Computed values

When C8H4N4S2 in P2_1/c is calculated with r2SCAN+rVV10, the hole mass along an axis tilted 13° from [10−1] is 1.6 m0, the effective hole mass along a direction tilted 28° from the normal to the b–c plane is 3.0 m0 and the mh* (∥ b) is 3.0 m0.
When Os-189 Mossbauer data on Os2Ge3 in Pbcn is calculated with r²SCAN, the average isomer shift relative to a ¹⁸⁹Ir source is 1.10 mm/s.
We ran r²SCAN on Cu2AuZn3 in Cmmm and found that its average Bader charge of Cu is -0.06 e, its average Bader charge of Au is -0.81 e and its average Bader charge of Zn is 0.31 e.
We ran r2SCAN shifted to the HSE06 gap + spin-orbit coupling on Hf2Pd2GaBi in I-42d and found that its no(589 nm) is 4.88 and its refractive index for 589 nm light polarised parallel to the c-axis is 5.14.
We ran r²SCAN on Ti2FeIr2AuAl2 in P-4m2 and found that its net magnetic moment μ is 0.00 μB/atom.
We ran r²SCAN on La3AcO4Cl4 in Pmm2 and found that its mean Bader basin volume V_Bader of La is 19.3 Å^3, its mean Bader basin volume V_Bader of Ac is 21.6 Å^3, its mean Bader basin volume V_Bader of O is 13.1 Å^3 and its mean Bader basin volume V_Bader of Cl is 27.4 Å^3.
When Ca2MnGeO6 in P2_1/c is calculated with r2SCAN+U, the elastic stiffness C11 is 334 GPa, the elastic stiffness C12 is 121 GPa, the elastic stiffness C13 is 137 GPa, the elastic stiffness C22 is 324 GPa, the elastic stiffness C23 is 119 GPa and the elastic stiffness C33 is 337 GPa.
When Ni6AsTe2 in I4mm is calculated with r²SCAN, the shortest Ni–As bond length is 2.45 Å, the dNN(Ni–Ni) is 2.46 Å and the shortest Ni–Te bond length is 2.48 Å.
We ran r2SCAN+rVV10 on Bi2TeSeCl2 in P3m1 and found that its calculated minimum direct band gap with spin-orbit coupling is 0.51 eV.
We ran r²SCAN on Sn-119 Mossbauer data on Mg17Al11Sn in Cm and found that its isomer shift at Sn nuclei (CaSnO3 or SnO2 standard) is 2.09 mm/s, its tin quadrupole splitting Δ is -0.32 mm/s, its principal EFG component Vzz at the Sn site is 3.83 ×10²¹ V/m² and its quadrupole asymmetry parameter for tin is 0.26.
We ran r²SCAN on Sc5Cu4Au in P4/mmm and found that its λ at the reflectance dip is 470 nm and its reflectance at the dip minimum is 26 %.
We ran r²SCAN on PrFe4As12 in Im-3 and found that its average Bader charge of Pr is 1.66 e, its average Bader charge of Fe is 0.25 e and its average Bader charge of As is -0.22 e.